- Se2S (C2, #5): TASK computed Eg (direct) 2.037 eV
- MgZn5Se6 (P3m1), on the lattice of MgZn5S6: PBE0@PBE computed Eg (direct) 3.937 eV
- NbGaBa2O6 (Fm-3m, #225): vdW-DF-C09 computed Eg (direct) 3.303 eV
- Sn3SiS4Se4 (P2/m, #10), +1.5% biaxial strain parallel to (100), zero out-of-plane strain: HSE06+D3 computed Eg (direct) 1.759 eV, E(ε) − E(0) 5.186 meV atom⁻¹, average of the two in-plane principal stresses (tension taken as positive) 2.274 GPa